Computed values

According to r2SCAN+U shifted to the HSE06 gap, ZnNi2AsO6 (space group P1, #1) has a computed E_onset − E_g of 0.04 eV, a direct absorption onset at α = 10 μm⁻¹ of 2.23 eV, a coefficient of direct absorption for 589 nm light of 0.00 per μm and a η_max of an ideal 0.5 μm thick solar cell (direct transitions only) of 18.4 %.